| Crystal | System | Method | Remark | Energy of the molecular precursor state relative to the gas-phase molecule plus the empty glass [eV] |
|---|---|---|---|---|
| a-SiCN:H with 39 at.% H (modeled as Si36N22C28H54) | reaction Si-CH3 + H2S → Si-SH + CH4 of one molecule with one Si-CH3 bond, scissile bond of 1.88 Å chosen to give a low-energy transition structure, attacked Si center bearing 1 N and 3 C, departing C bearing 3 H and 1 Si, angled 106°, 112° and 116° from that bond | r2SCAN on r2SCAN+rVV10 geometries | not checked against measurements; the glass is a bond-switching model | -0.10 |
| amorphous Si40C44H60 (SiC:H, [H] = 42 at.%) | reaction Si-C + H2 → Si-H + H-C of one molecule with one Si-C bond, at one 2.1 Å bond picked for a low product, with the attacked Si bonded to 4 C, and the leaving C to 4 Si at angles of 98°, 109° and 128° to the bond | PBE0-D3(BJ) on r2SCAN+rVV10 geometries | not checked against measurements; the glass is a bond-switching model | 0.77 |
| p-OSG (SiCOH) with 2 CH3 per 3 Si (cell composition Si27C18O45H54) | reaction Si-CH3 + HF → Si-F + CH4 of one molecule with one Si-CH3 bond, for one representative 1.84 Å Si–C bond, attacked Si coordinated by 3 O and 1 C, leaving C by 3 H and 1 Si, at 110°, 111° and 112° to the breaking bond | r2SCAN on r2SCAN+rVV10 geometries | not checked against measurements; the glass is a bond-switching model | -0.41 |
| a-SiN:H ([H] = 20 at.%, cell composition Si44N62H26) | reaction Si-H + NH3 → Si-NH2 + H2 of one molecule with one Si-H bond, local geometry of one 1.48 Å bond selected for an energetically low transition state: target Si 1.48 Å from its H and 1.72, 1.73 and 1.75 Å from its three N, outgoing H linked to 1 Si | r2SCAN+rVV10 | not checked against measurements; the glass is a bond-switching model | 0.27 |
| borophosphosilicate glass with three B and two P to 14 Si (modelled as Si28B6P4O75) | reaction B-O + HF → B-F + H-O of one molecule with one B-O bond, at one 1.36 Å bond picked as typical, with the attacked B bonded to 3 O, and the leaving O to 1 B and 1 Si at an angle of 124° to the bond | PBE0-D3(BJ) on r2SCAN+rVV10 geometries | not checked against measurements; the glass is a bond-switching model | -0.34 |